According to r2SCAN+rVV10//PBE0-D3(BJ), the gas-phase reaction cyclo[CH2CH2CH2CH2CH2CH2CHCH] → cyclo[CH2CH2CH2CH2CHCHCHCH] + H2 (remark: the same calculation in ωB97M-V missed its lab check on main-group barriers) has a one-step enthalpy of activation, 298 K of 238.3 kJ/mol.

According to CCSD(T)//ωB97X-D3(BJ), the homogeneous gas-phase silylation step TaF5 + Si2H6 → Ta(SiH3)F4 + SiH3F (remark: not checked against measurements; its basis overbinds saddles with such heavy atoms, so the barrier is probably too low) has a ΔH‡ (298 K, singlet path, vs. separated reactants) of 106.4 kJ/mol.

According to CCSD(T)//PBE0-D3(BJ), the gas-phase reaction Sn(nBu)Cl3 → SnHCl3 + C4H8 (C4H8: 1-butene) (remark: not checked against measurements) has a Δ‡H at 298 K (one step) of 289.2 kJ/mol.

According to PW6B95-D3(BJ)//ωB97X-D3(BJ), the gas-phase abstraction Ir(acac)(cod) + H → Ir(CH3C(O)CHC(CH2)O)(cod) + H2 (acac: acetylacetonate, cod: 1,5-cyclooctadiene) (remark: the same calculation in ωB97M-V missed its lab check on activation energies) has a ΔH‡(298 K) relative to separated reactants on the doublet surface of 18.4 kJ/mol.

At the r2SCAN-D4//PBE0-D3(BJ) level, the gas-phase reaction Zr(vinyl)(NMe2)3 → ZrH(NMe2)3 + C2H2 (remark: not checked against measurements; the saddle lies below the separated products) shows a Δ‡H at 298 K (one step) of 184.8 kJ/mol.

According to ωB97M-V//PBE0-D3(BJ), the gas-phase reaction SiH2I2 + H2O → SiHI2(OH) + H2 (remark: not checked against measurements; the barrier from the reactants' complex may be much higher) has an enthalpy of activation, ΔH‡, at T = 298 K for a single step, with separated reactants as the zero of enthalpy of 134.5 kJ/mol, a ΔG^‡ at 298 K, 1 bar for one step, referenced to isolated reactants of 177 kJ/mol, a ΔG^‡ at 500 K, 1 bar for one step, referenced to isolated reactants of 207 kJ/mol and a ΔG^‡ at 700 K, 1 bar for one step, referenced to isolated reactants of 236 kJ/mol.

According to r2SCAN-D4//PBE0-D3(BJ), the gas-phase reaction MnCp2 + HF → MnCpF + CpH (remark: not checked against measurements; the saddle lies below the separated products; a ground state's spin is unsure; the reactants first form a complex; the barrier from the reactants' complex may be much higher) has an enthalpy of activation, ΔH‡, at T = 298 K for a single step, with separated reactants as the zero of enthalpy of -27.3 kJ/mol.

At the r2SCAN-D4//ωB97X-D3(BJ) level, the gas-phase abstraction Rh(C2H4)2(acac) + CH3 → Rh(CH3C(O)CHC(CH2)O)(C2H4)2 + CH4 (acac: acetylacetonate) (remark: the same calculation in ωB97M-V missed its lab check on activation energies) shows a ΔH‡(298 K) relative to separated reactants on the doublet surface of 21.6 kJ/mol.

According to ωB97M-V//ωB97X-D3(BJ) (ωB97X-V for some structures), the gas-phase oxidative addition Ru(PhEt) + CH3OH → RuH(CH3O)(PhEt) (PhEt: ethylbenzene) (remark: this method missed its lab check on activation energies) has a ΔH‡ (298 K, singlet path, vs. separated reactants) of -1.3 kJ/mol.

At the CCSD(T)//ωB97X-D3(BJ) level, the protonolysis reaction Co(CH2CHCH2)(CO)3(g) + HCl(g) → CoCl(CO)3(g) + CH3CHCH2(g) (remark: the same calculation in ωB97M-V missed its lab check on activation energies; a large T1 diagnostic; part of the path wasn't followed, so the barrier may be higher; its basis overbinds saddles with such heavy atoms, so the barrier is probably too low) shows a ΔH‡ (298 K, singlet path, vs. separated reactants) of 93.1 kJ/mol.

According to ωB97M-V//ωB97X-D3(BJ), the gas-phase ligand exchange TaF5 + Si2H6 → TaHF4 + SiH3SiH2F (remark: not checked against measurements) has a ΔH‡ (298 K, singlet path, vs. separated reactants) of 64.4 kJ/mol.

At the r2SCAN-D4//ωB97X-D3(BJ) level, the gas-phase silylation SiH2Cl2 + SiH2Cl2 → SiHCl2SiHCl2 + H2 (remark: not checked against measurements) shows a ΔH‡ (298 K, singlet path, vs. separated reactants) of 248.4 kJ/mol.

According to ωB97M(2)//PBE0-D3(BJ), the gas-phase reaction Rh(thd)(C2H4)2 + H2 → RhH(C2H4)2 + Hthd (thd: 2,2,6,6-tetramethyl-3,5-heptanedionato) (remark: not checked against measurements; the saddle lies below the separated products; oxidative addition wasn't searched) has an enthalpy of activation, ΔH‡, at T = 298 K for a single step, with separated reactants as the zero of enthalpy of 129.8 kJ/mol.

At the ωB97M-V//ωB97X-D3(BJ) level, the gas-phase reaction CH3C(O)OH + Si(NH2)4 → NH3 + Si(NH2)3(OC(O)(CH3)) (second reactant: a molecular model of an amino group; surface modeled: silicon nitride) (remark: not checked against measurements) shows a ΔH‡ (298 K, singlet path, vs. separated reactants) of -17.7 kJ/mol.

According to r2SCAN-D4//PBE0-D3(BJ), the gas-phase reaction RhCp(C2H4)2 + H2 → RhH(C2H4)2 + CpH (remark: not checked against measurements; the saddle lies below the separated products; oxidative addition wasn't searched) has an enthalpy of activation, ΔH‡, at T = 298 K for a single step, with separated reactants as the zero of enthalpy of 145.4 kJ/mol.

According to r2SCAN-D4//ωB97X-D3(BJ), the gas-phase reaction WF6 + cyclo[NHSiH2NHSiH2] → W(cyclo[NSiH2NHSiH2])F5 + HF (second reactant: a molecular model of a silazane ring of two Si; surface modeled: silicon nitride) (remark: not checked against measurements; a structure keeps a stray imaginary mode) has a ΔH‡ (298 K, singlet path, vs. separated reactants) of 76.3 kJ/mol.

According to ωB97M-V//ωB97X-D3(BJ), the gas-phase oxidative addition RhCp + NH3 → RhH(NH2)Cp (remark: this method missed its lab check on activation energies) has an enthalpy barrier at 298 K with respect to the free reactants on the triplet potential energy surface of 26.5 kJ/mol.

According to PBE0-D3(BJ)//ωB97X-D3(BJ), the gas-phase abstraction HfCl4 + H → HfCl3 + HCl (remark: the same calculation in ωB97M-V missed its lab check on activation energies; the saddle lies below the separated products; strong spin-orbit coupling is left out) has a ΔH‡(298 K) relative to separated reactants on the doublet surface of 67.3 kJ/mol.

At the PBE0-D3(BJ)//ωB97X-D3(BJ) level, the formation of AlH(CH2)(CH3) and HCl from AlH(CH3)2 and a free Cl atom via gas-phase abstraction (remark: the same calculation in ωB97M-V missed its lab check on activation energies; the saddle lies below the separated products) shows a ΔH‡(298 K) relative to separated reactants on the doublet surface of -52.2 kJ/mol.

According to ωB97M-V//ωB97X-D3(BJ), the protonolysis reaction MoOF4(g) + HCl(g) → MoOClF3(g) + HF(g) (remark: this method missed its lab check on activation energies; part of the path wasn't followed, so the barrier may be higher) has a ΔH‡ (298 K, singlet path, vs. separated reactants) of 46.2 kJ/mol.

At the PBE0-D3(BJ)//ωB97X-D3(BJ) level, the bimolecular gas-phase exchange MoOF4 + SiH2Cl2 → MoOClF3 + SiH2ClF (remark: not checked against measurements) shows a ΔH‡ (298 K, singlet path, vs. separated reactants) of 52.2 kJ/mol.

At the PBE0-D3(BJ) level, the gas-phase reaction SiH3(NEt2) + NH3 → SiH2(NH2)(NEt2) + H2 (remark: not checked against measurements; the barrier from the reactants' complex may be much higher) shows an enthalpy of activation, ΔH‡, at T = 298 K for a single step, with separated reactants as the zero of enthalpy of 127.7 kJ/mol and a S(TS) − ΣS(separated reactants) at 298 K and 1 bar, one step of -166 J/(mol K).

At the PBE0-D3(BJ)//ωB97X-D3(BJ) level, the gas-phase reaction SiCl(CH3)3 + Si(OH)(NH2)3 → Si(CH3)3(OSi(NH2)3) + HCl (second reactant: a molecular model of a silanol on nitride; surface modeled: silicon nitride) (remark: not checked against measurements) shows a ΔH‡ (298 K, singlet path, vs. separated reactants) of 89.2 kJ/mol.

According to RPBE//PBE0-D3(BJ), the gas-phase reaction Zr(CH3)2Cp2 → Zr(CH2)Cp2 + CH4 (remark: the same calculation in ωB97M-V missed its lab check on main-group barriers) has a one-step enthalpy of activation, 298 K of 141.8 kJ/mol.

According to PBE0-D3(BJ), the gas-phase reaction Ru(Me-amd)2 + H2O → Ru(OH)(Me-amd) + HMe-amd (Me-amd: N,N'-dimethylacetamidinato) (remark: not checked against measurements; the saddle lies below the separated products; the barrier from the reactants' complex may be much higher) has an enthalpy of activation, ΔH‡, at T = 298 K for a single step, with separated reactants as the zero of enthalpy of 15.4 kJ/mol and a S(TS) − ΣS(separated reactants) at 298 K and 1 bar, one step of -157 J/(mol K).

At the PBE0-D3(BJ) level, the gas-phase reaction Zn(NiPr2)2 → ZnH(NiPr2) + iPrN=CMe2 (remark: not checked against measurements) shows a Δ‡H at 298 K (one step) of 166.2 kJ/mol and a single-step entropy of activation, ΔS‡, at 298 K and 1 bar of -8 J/(mol K).

According to ωB97M-V//ωB97X-D3(BJ), the homogeneous gas-phase silylation step BCl3 + SiH4 → BCl2SiH3 + HCl (remark: not checked against measurements) has a ΔH‡ (298 K, singlet path, vs. separated reactants) of 187.6 kJ/mol.

According to ωB97M-V//PBE0-D3(BJ), the gas-phase reaction SeEt2 → SeHEt + C2H4 (remark: not checked against measurements) has a Δ‡H at 298 K (one step) of 265.7 kJ/mol, an activation Gibbs energy ΔG‡ at 298 K and 1 bar for a single step of 262 kJ/mol, an activation Gibbs energy ΔG‡ at 500 K and 1 bar for a single step of 260 kJ/mol and an activation Gibbs energy ΔG‡ at 700 K and 1 bar for a single step of 258 kJ/mol.

At the ωB97M(2)//PBE0-D3(BJ) level, the gas-phase reaction SnMe4 + H2O → SnMe3(OH) + CH4 (remark: not checked against measurements; the barrier from the reactants' complex may be much higher) shows an enthalpy of activation, ΔH‡, at T = 298 K for a single step, with separated reactants as the zero of enthalpy of 145.2 kJ/mol.

According to RPBE//PBE0-D3(BJ), the gas-phase reaction CH2CHI → C2H2 + HI (remark: the same calculation in ωB97M-V missed its lab check on main-group barriers) has a one-step enthalpy of activation, 298 K of 225.6 kJ/mol.

At the PBE0-D3(BJ) level, the gas-phase reaction AsH2Et → AsH + C2H6 (remark: not checked against measurements; the products need a change of spin) shows a Δ‡H at 298 K (one step) of 198.5 kJ/mol and a single-step entropy of activation, ΔS‡, at 298 K and 1 bar of 7 J/(mol K).

According to PBE0-D3(BJ)//ωB97X-D3(BJ), the gas-phase oxidative addition Rh(MeCp) + H2O → RhH(MeCp)(OH) (remark: the same calculation in ωB97M-V missed its lab check on activation energies) has a ΔH‡ (298 K, singlet path, vs. separated reactants) of 19.3 kJ/mol.